DFT results

## the second transition state in the aqueous cleavage of the Zn-O bond of Zn(OH)(H2O)2-OIn(OH)2(H2O) (a cluster model of an oxide of In, Ga, Zn or Sn, such as IGZO or ITO) by H2O2 (keeping its O-O bond), 3 further explicit waters, etchant at 1 mol/L, a path on which the metal first binds the new group; at this point: Zn-O breaks
ωB97M-V/SMD//B3LYP-D4 results
Wiberg index of the scissile Zn–O bond to the leaving group: 0.04
IAO net charge q(Zn) of the central atom: 1.55 e
IAO charge on the leaving O: -0.95 e